Within r²SCAN, Si occupying Al sites at the coincidence-lattice interface of Al<sub>3</sub>Sc(111) against Ta-terminated TaN(0001) (WC structure) (most stable site, one solute atom per 0.87 nm², matched at 1:4 surface cells, rotated by 0°, TaN strained by -1.6% and -1.6%) (remark: an idealized interface, with no sites tried inside the TaN) is found to have a nearest Ta neighbor distance of the Si solute of 2.74 Å, a nearest Al neighbor distance of the Si solute of 2.80 Å, a nearest Sc neighbor distance of the Si solute of 2.86 Å, a nearest N neighbor distance of the Si solute of 3.66 Å and an atomic volume of the Si solute (Voronoi) of 17.2 Å³.